Calculated properties

With PBE, we obtain for a (101̄0)-oriented Na₂AgSn surface (space group P6₃/mmc, hexagonal) (slab thickness = 8.4 Å) a surface energy of 0.53 J/m². With PET-OMAD-S (machine-learned potential), we obtain for the (001) surface of palladium monosilicide (PdSi) (space group Pmmn, orthorhombic) (slab thickness = 10.0 Å) a surface energy of 1.20 J/m². Calculations on a (110)-oriented LaNO₄ surface (space group I4₁/amd, tetragonal) (slab thickness = 10.0 Å) with PBEsol (remark: doubtful: it includes the strain energy of another functional's geometry) yield a surface energy of 0.58 J/m². With PET-OMat-S (machine-learned potential), we obtain for a (112̄0)-oriented VNbN₂ surface (space group P6̄m2, hexagonal) (slab thickness = 4.3 Å) a surface energy of 2.61 J/m². Calculations on a (100)-oriented NbWO₄ surface (space group Cmmm, orthorhombic) (slab thickness = 7.0 Å) with PET-OMAD-S (machine-learned potential) yield a surface energy of 1.56 J/m². Calculations on the (010) surface of Sc3InN4 (space group C2/m) (4.9 Å film) with optB88-vdW (remark: doubtful: it includes the strain energy of another functional's geometry) yield a surface energy of 2.86 J/m². With PBE+D3(BJ), we obtain for a (112̄0)-oriented Sr₂F₃Cl surface (space group R3m, rhombohedral) (slab thickness = 8.3 Å) (remark: doubtful: it includes the strain energy of another functional's geometry) a surface energy of 0.56 J/m². With MACE-MPA-0 (machine-learned potential), we obtain for a (110)-oriented B2 iron monoaluminide surface (slab thickness = 10.2 Å) a surface energy of 1.75 J/m². Calculations on a (010)-oriented W₂MoGe₂Si₄ surface (space group Imm2, orthorhombic) (slab thickness = 14.7 Å) with r2SCAN (remark: doubtful: it includes the strain energy of another functional's geometry) yield a surface energy of 2.39 J/m². With r2SCAN, we obtain for a (101̄0)-oriented Hf₃CN₂ surface (space group P6₃22, hexagonal) (slab thickness = 9.4 Å) (remark: doubtful: it includes the strain energy of another functional's geometry) a surface energy of 3.27 J/m². With PET-OMAD-S (machine-learned potential), we obtain for a (001)-oriented B20 nickel monosilicide surface (space group P2₁3, cubic) (slab thickness = 4.5 Å) a surface energy of 1.11 J/m². Calculations on the (110) surface of rubidium hexafluoronickelate(IV) (Rb₂NiF₆) (space group Fm3̄m, cubic) (slab thickness = 11.9 Å) with PBEsol yield a surface energy of 0.18 J/m².